DFT results

* ReTaW₂S₈ (P6̄m2): HSE03 magnetic moment 0.02 μB per atom